First-principles data

1. RhIrSe3 (R3c): r2SCAN+rVV10 shear modulus G 70 GPa, Young's modulus E 181 GPa